- HfTaSi [Pnma, No. 62], neutral antisite tantalum on the hafnium sublattice (Ta_Hf), 24-atom supercell: SCAN DOS within ~0.4 eV of EF 0.419 states/eV per atom
- Si3GeO8 [C2, No. 5], neutral antisite germanium on the silicon sublattice (Ge_Si) (site 2 of 2), 24-atom cell, μi = μi(pure element): MACE-MPA-0+D3(BJ) (machine-learned potential) energy of formation 3.66 eV
- TaGa2Al [I-4m2, No. 119], (1 0 0) face, 7.6 Å thick film: DFT-PBEsol surface energy σ 1.92 J/m²
- HfGeO4 [Cmmm, No. 65], (0 1 0) face, 10.0 Å thick film: DFT-PBE mean nearest-neighbor separation 1.959 Å, distance between the top and bottom atomic planes of the slab 9.239 Å, shortest interatomic distance 1.869 Å